surface of dried amorphous SiO2, with exposed Si atoms under strain and 1.4 free OH per square nanometre, surface Si atom (bonded to 4 O, and to N of the adsorbate; 1.5 Å below the adsorbate-free surface's top heavy atom) beside intact adsorbed BuNH2, coverage 0.69 × 10¹⁴ cm⁻² | r²SCAN+rVV10 (remark: one small patch, and a learned potential made the glass; the surface is metastable, as it has a lower form) | minimum bond distance r_min(Si–O): 1.69 Å | longest Si–O bond length: 1.75 Å | interatomic distance of the Si-N bond (substrate to adsorbate): 1.89 Å